First-principles data

At the r²SCAN level, trigonal intermetallic Ca3LaAl8 (P3m1) shows a principal EFG component Vzz at the La site of 1.43 ×10²¹ V/m², an EFG asymmetry parameter η at the La site of 0.00, a size of the La NMR quadrupolar coupling CQ of 7.12 MHz and a highest-frequency La NQR line of 1.52 MHz.

According to HSE, OsC4O4Cl2 (P42/mnm) has a calculated energy band gap of 3.69 eV.